Calculated properties

r2SCAN+rVV10 gives Ba₂Ca₂Sn₃O₁₀ (space group Cmce) a calculated Eg of 2.34 eV.
HSE06 gives TiSi₆(BH₄)₄F₂₄ (space group I222) a calculated Eg of 4.62 eV.